According to DFT (LDA), the (10-10) surface of Ti2Al (P-62m) (13.0 Å film) (remark: doubtful: it includes the strain energy of another functional's geometry) has a surface energy of 2.03 J/m².

According to HSEsol, an Au2AgZn4(10-11) slab (No. 166) (11.1 Å film) (remark: doubtful: it includes the strain energy of another functional's geometry) has a surface energy of 1.17 J/m².

At the BEEF-vdW level, a Hf2RuRh(110) slab (No. 225) (6.8 Å film) (remark: doubtful: it includes the strain energy of another functional's geometry) shows a surface energy of 1.91 J/m².

According to rMS-RPBEl, an InAlBP3(11-20) slab (No. 156) (3.7 Å film) (remark: doubtful: it includes the strain energy of another functional's geometry) has a surface energy of 0.23 J/m².

At the r²SCAN+rVV10 level, the (001) surface of MgRh2Si (Cmcm) (7.0 Å film) (remark: doubtful: it includes the strain energy of another functional's geometry) shows a surface energy of 2.24 J/m².

At the HISS level, a Ti4Nb4Rh(110) slab (No. 139) (13.6 Å film) (remark: doubtful: it includes the strain energy of another functional's geometry) shows a surface energy of 2.32 J/m².

According to SevenNet-l3i5+D3(BJ) (machine-learned potential), a Cs2In2As2O(010) slab (No. 12) (6.5 Å film) has a surface energy of 0.46 J/m².

At the N12 level, the (110) surface of Co3PtNi2 (C2/m) (9.7 Å film) (remark: doubtful: it includes the strain energy of another functional's geometry) shows a surface energy of 2.56 J/m².

At the PET-OMat-S (machine-learned potential) level, a Ca3Sn(10-11) slab (No. 176) (12.4 Å film) shows a surface energy of 0.68 J/m².

At the DFT-PBEsol level, the (101) surface of MgY8S4 (I4/m) (7.3 Å film) shows a surface energy of 1.21 J/m².

According to DFT (LDA), a CaNi2Ga(11-20) slab (No. 194) (10.2 Å film) (remark: doubtful: it includes the strain energy of another functional's geometry) has a surface energy of 1.72 J/m².

According to DFT-HSE06, a Ca2IrPdZn(100) slab (No. 44) (6.2 Å film) (remark: doubtful: it includes the strain energy of another functional's geometry) has a surface energy of 1.15 J/m².

According to rMS-RPBEl, the (11-20) surface of La2PdAgGe2 (P-6m2) (11.0 Å film) (remark: doubtful: it includes the strain energy of another functional's geometry) has a surface energy of 1.13 J/m².

At the EAM (force field) level, a Ti4Mo(100) slab (No. 11) (8.9 Å film) (remark: doubtful) shows a surface energy of 1.69 J/m².

According to DFT-r2SCAN, a Ba2AuCu(010) slab (No. 38) (11.3 Å film) has a surface energy of 0.59 J/m².

At the DFT-PBEsol level, a La3Bi2Se(10-10) slab (No. 164) (15.7 Å film) shows a surface energy of 1.25 J/m².